Relaxed structures from a DFT study of gaseous YCl3(py); name: trichloro(pyridine)yttrium

They can include metastable forms and fragments. An ion may have rearranged or come apart. Learned potentials proposed many of the starting structures.

The neutral form of YCl3(py) (5 C, 3 Cl, 5 H, 1 N and 1 Y atoms, singlet), relaxed in ωB97X-D3(BJ):
15
pbc="F F F"
Y -1.499 0.824 2.274
Cl 0.328 0.756 3.931
Cl -3.213 -0.947 2.205
Cl -2.195 3.043 1.485
C -0.845 -0.49 -0.654
C -0.161 -0.871 -1.802
C 1.214 -0.643 -1.868
C 1.856 -0.046 -0.782
C 1.099 0.303 0.33
N -0.225 0.088 0.387
H -1.921 -0.657 -0.546
H -0.701 -1.339 -2.627
H 1.782 -0.931 -2.757
H 2.931 0.146 -0.79
H 1.552 0.764 1.213

The cation of YCl3(py) (5 C, 3 Cl, 5 H, 1 N and 1 Y atoms, charge +1, doublet), relaxed in ωB97X-D3(BJ):
15
pbc="F F F"
Y -1.579 0.622 2.118
Cl -0.059 0.934 4.138
Cl -3.702 -0.486 1.984
Cl -0.995 3.005 2.813
C -0.792 -0.827 -0.68
C -0.047 -1.191 -1.793
C 1.236 -0.661 -1.944
C 1.734 0.216 -0.976
C 0.93 0.532 0.108
N -0.311 0.02 0.254
H -1.803 -1.216 -0.517
H -0.469 -1.88 -2.527
H 1.846 -0.93 -2.811
H 2.733 0.649 -1.059
H 1.279 1.214 0.892

The anion of YCl3(py) (5 C, 3 Cl, 5 H, 1 N and 1 Y atoms, charge -1, doublet), relaxed in ωB97X-D3(BJ):
15
pbc="F F F"
Y -1.411 0.783 2.16
Cl 0.115 0.578 4.138
Cl -3.44 -0.683 2.301
Cl -2.041 3.183 1.795
C -0.821 -0.619 -0.677
C -0.129 -0.972 -1.806
C 1.252 -0.648 -1.948
C 1.85 0.04 -0.851
C 1.112 0.369 0.255
N -0.246 0.072 0.391
H -1.879 -0.874 -0.556
H -0.661 -1.514 -2.595
H 1.821 -0.919 -2.839
H 2.909 0.314 -0.873
H 1.569 0.888 1.105

The neutral form of YCl2(py) (5 C, 2 Cl, 5 H, 1 N and 1 Y atoms, doublet), relaxed in ωB97X-D3(BJ):
14
pbc="F F F"
Y -0.409 1.345 0.756
Cl -2.691 2.244 0.571
Cl 0.989 2.214 2.585
C 1.542 0.073 -0.421
C 1.118 -0.861 0.499
C -0.27 -1.234 0.536
C -1.033 -0.879 -0.63
C -0.529 0.056 -1.508
N 0.68 0.714 -1.306
H 2.573 0.437 -0.421
H 1.822 -1.254 1.236
H -0.637 -1.974 1.248
H -2.034 -1.288 -0.788
H -1.122 0.407 -2.357

The cation of YCl2(py) (5 C, 2 Cl, 5 H, 1 N and 1 Y atoms, charge +1, singlet), relaxed in ωB97X-D3(BJ):
14
pbc="F F F"
Y 0.807 -1 -2.705
Cl -1.249 -1.01 -3.923
Cl 2.068 -2.975 -2.234
C -0.834 0.671 -0.484
C -1.226 1.172 0.749
C -0.454 0.868 1.872
C 0.686 0.074 1.724
C 1.015 -0.389 0.459
N 0.271 -0.092 -0.629
H -1.418 0.868 -1.389
H -2.127 1.784 0.825
H -0.74 1.246 2.858
H 1.312 -0.189 2.579
H 1.89 -1.027 0.297

The anion of YCl2(py) (5 C, 2 Cl, 5 H, 1 N and 1 Y atoms, charge -1, singlet), relaxed in ωB97X-D3(BJ):
14
pbc="F F F"
Y -0.418 1.253 0.77
Cl -2.717 2.369 0.698
Cl 0.95 2.45 2.568
C 1.526 0.085 -0.439
C 1.135 -0.843 0.48
C -0.309 -1.126 0.672
C -1.027 -0.897 -0.607
C -0.559 0.033 -1.488
N 0.597 0.828 -1.226
H 2.582 0.353 -0.558
H 1.887 -1.331 1.11
H -0.579 -2.012 1.253
H -1.962 -1.424 -0.823
H -1.105 0.263 -2.41
